Computed values

MnS₆F₂ (C2/m), ferromagnetic (010) sheets with alternating magnetization | BEEF-vdW (remark: doubtful: it includes the strain energy of another functional's geometry) | energy difference ΔE with respect to the ferromagnetically initialised state: -3.58 meV per Mn atom
NbPtSe₃Te (Cm) | r²SCAN+D3(BJ) | cell volume per atom: 23 Å3/atom
Rb₂SrF₂I₂ (I4/mmm) | PBEsol+D3 | electron effective mass m*: 0.33 mₑ
aluminum bismuth selenide AlBi₂Se₄ (R3̄m), using the InBi₂Se₄ cell parameters | rVV10 | compression modulus: 25 GPa
bcc Hf | LDA+SOC | density of states within about 0.2 eV of the Fermi energy: 1.678 states/eV per atom | average electron speed at the Fermi level: 4.130 10⁵ m/s
SrPd₃Au₂ intermetallic (P6/mmm) | DFT (LDA) | density of states within about 0.2 eV of the Fermi energy: 0.598 states/eV per atom
CdSnCl6 (R-3) | DFT-r2SCAN | cell volume per atom: 25 Å3/atom
lanthanum iron aluminum oxide La₃FeAl₂O₉ (Cmmm), +0.8% [010] uniaxial strain | PET-OMat-S (machine-learned potential) | strain energy per atom: 0.613 meV per atom | uniaxial stress (+ tensile, − compressive): 2.176 GPa
WSn4C5 (P3m1) | DFT-HSE06 (remark: doubtful: it includes the strain energy of another functional's geometry) | ΔE_f: 0.9 eV/atom
iron platinum nickel silicide Fe₂Pt₅Ni₂Si (P4/mmm) | PBEsol+SOC (remark: doubtful) | net magnetization: 0.8 Bohr magnetons per atom
Nb₄GaC₂Sb (P6̄m2), under 3 GPa pressure | WC | density of states within about 0.2 eV of the Fermi energy: 0.378 states/eV per atom
Ti₆TeS (Amm2), ordering with Amm2 symmetry, 0% of pairs unlike | DFT-HSE06 | calculated VBM–CBM gap: 0.0 eV
Ga₆NP₅ (P3m1) | DFT-r2SCAN | cell volume per atom: 19 Å3/atom
Sc3RhRu2Ge3 (Amm2) | DFT-PBEsol | ΔE_f: -0.9 eV/atom
B2 SrS | v2-sregTM | calculated lowest direct band-gap energy E_dir: 2.016 eV; vs measured: SrS (phase not stated): smallest direct gap = 4.83 eV (2 K, at X)
SrPbZn2O2S2 (P3m1), +1.2% uniaxial strain along [11-20] | DFT-HSE06 | calculated VBM–CBM gap: 3.3 eV